DFT results

Task: estimate the HISS result for a (010)-oriented surface of Ca2PdCuAl4 in Amm2, #38 (thickness t = 10.4 Å).
Answer: theoretical band gap 0.0 eV

Q: What does DFT-HSE06 give for a (100)-oriented surface of ordered Ga0.5Al0.5Sb in Pmn21, #31 (thickness t = 8.7 Å)?
A: The ionization potential is 5.3 eV.

Q: What does DFT (LDA) give for copper-site tantalum (TaCu) (site 1 of 2) in famatinite (Cu3SbS4) (sublattice concentration 1/12)?
A: The density of states within about 0.4 eV of the Fermi level is 0.275 states/eV per atom.

Task: estimate the DFT-PBEsol result for Ag4SiGeS6 in P21.
Answer: hole mass (harmonic mean over directions) 1.854 m_e

Q: What does DFT-r2SCAN give for AsSeCl in C2/m?
A: The hole mass (harmonic mean over directions) is 0.843 m_e.

Q: What does DFT-r2SCAN give for Mo substituting for Ta (next to 3 Ge, 5 Si, 2 Ta and 2 Ti) in Ta2Ti6Si5Ge3 in Pm (1 in 4)?
A: The lattice constant a is 8.723 Å, the lattice constant b is 3.583 Å, the lattice constant c is 8.818 Å, the mean distance from the doped site to its 12 nearest neighbours is 2.820 Å and the change in volume per atom is -0.587 %.

Q: What does DFT-HSE06 give for a neutral selenium vacancy (VSe) (site 1 of 5) in ordered CdS0.375Se0.625 in P3m1, #156 (48-site supercell)?
A: The theoretical widest gap near the Fermi level is 1.712 eV and the theoretical gap between filled and empty levels is 1.712 eV.

Task: estimate the DFT-HSE06 result for a slab cut parallel to the (001) plane of ScZr2Fe (about 8 Å thick, orientation given in the ordered crystal's axes, with ruthenium in place of the outermost iron).
Answer: work function 3.6 eV

Q: What does HLE17 give for platinum-site silver (AgPt) in A15 Mo3Pt (sublattice concentration 1/8)?
A: The density of states within about 0.4 eV of the Fermi level is 1.029 states/eV per atom.

Task: estimate the GW (G₀W₀@r²SCAN) result for neutral interstitial oxygen (O(i)) in Pb6Cd2SeTe7 in Pm, #6 (32-site supercell).
Answer: theoretical widest gap near the Fermi level 0.907 eV and theoretical gap between filled and empty levels 0.907 eV

Task: estimate the optB86b-vdW result for a (010)-oriented surface of strontium orthogermanate in Fddd, #70 (thickness t = 5.2 Å).
Answer: ionization potential 5.6 eV

Task: estimate the DFT-r2SCAN result for bismuth-site rhenium (ReBi) in GeBi2Te4 in R-3m, #166 (sublattice concentration 1/8) (remark: doubtful: it includes the strain energy of another functional's geometry).
Answer: substitution energy 2.4 eV

Task: estimate the DFT-r2SCAN result for CdZnSi2As4 in I-4, #82.
Answer: hole mass (harmonic mean over directions) 0.202 m_e, shear modulus (Hill average) 40.78 GPa, Young's modulus (Hill average) 102.9 GPa, elastic constant C11 111.7 GPa, elastic constant C12 50.47 GPa and elastic constant C13 55.26 GPa

Q: What does PBEsol+DMFT give for Ba2LaRuO6 in P-1, #2 (remark: not the ground state)?
A: The largest lasting moment of a d shell in the paramagnet is 2.397 μB and the largest instantaneous moment of a d shell is 2.709 μB.

Q: What does PET-OMat-S+D3(BJ) (machine-learned potential) give for YHfCoAs2 in P63mc, #186?
A: The volume is 18 Å³ per atom.

Q: What does PET-OMAD-S (machine-learned potential) give for indium-site gallium (GaIn) (site 1 of 3) in PdIn6 in P4/mmm, #123 (sublattice concentration 1/24)?
A: The substitution energy is 0.1 eV.

Task: estimate the MACE-MPA-0 (machine-learned potential) result for aluminum-site gallium (GaAl) (site 1 of 2) in MgFeRh4Al2 in P4/mmm, #123 (sublattice concentration 1/8).
Answer: substitution energy 0.7 eV

Task: estimate the DFT-PBEsol result for Hf2TaNbC4 in R-3m, #166.
Answer: density of states within about 0.4 eV of the Fermi level 0.289 states/eV per atom

Q: What does TM give for a (110)-oriented surface of CaPtP in Pmc21, #26 (thickness t = 11.5 Å)?
A: The ionization potential is 3.5 eV.

Q: What does DFT-HSE06 give for Y6NiSi2 in P-62m, #189?
A: The energy of formation is -0.5 eV per atom.

Task: estimate the DFT-r2SCAN result for silver-site indium (InAg) (site 2 of 3) in Pd3Ag5 in Cmmm, #65 (sublattice concentration 1/20).
Answer: substitution energy -1.2 eV

Task: estimate the PBEsol+D3 result for Cu3AgZn2Sn2S8 in P1, #1 (remark: doubtful: it includes the strain energy of another functional's geometry).
Answer: energy of mixing from Cu2ZnSnS4 and Ag2ZnSnS4 in the Pmc21 structure -1.347 meV/atom

Task: estimate the DFT-r2SCAN result for Ta6Nb in R-3, #148.
Answer: volume 18 Å³ per atom

Task: estimate the DD-r²SCANH result for a neutral rubidium-on-gold antisite (RbAu) in Rb5AuO2Po in P4/mmm, #123 (36-site supercell).
Answer: theoretical widest gap near the Fermi level 2.774 eV and theoretical gap between filled and empty levels 2.774 eV